surface decomposition of CH3CH* to CH2CH* + H* on the Si termination of Mo5Si3(110) by harmonic transition-state theory on rev-vdW-DF2 (remark: this method missed its lab check on barriers) -> log10 of the forward rate constant in s⁻¹ (200 °C) 4.6, log10 of the forward rate constant in s⁻¹ (300 °C) 6.0, log10 of the forward rate constant in s⁻¹ (400 °C) 7.0, log10 of the backward rate constant in s⁻¹ (300 °C, per site at unit coverages) 4.5